1. Rb3Pa2S5Br2 in I4/mmm: r²SCAN+rVV10 N(EF) 0.93 per eV per atom, band-structure Sommerfeld coefficient γ_band 26.3 mJ/(mol K²)
2. Ba2Au in C2/m: r²SCAN+rVV10 N(EF) 0.76 per eV per atom, band-structure Sommerfeld coefficient γ_band 5.37 mJ/(mol K²)